compound  space group  functional  remark  highest zone-center phonon [cm-1]
Al3 Bi1 Sb2  I-4m2, No. 119  PET-OMat-S (machine-learned potential)  without LO-TO splitting  318